Simulation summary

formula  space group  system  theory  sum of Si atomic spin populations [electrons]  sum of Ti atomic spin populations [electrons]
diamond cubic Si  Fd-3m  interstitial Ti, charge +1, spin 3/2, about Td symmetry  r2SCAN on HSE06 geometries  1.53  1.47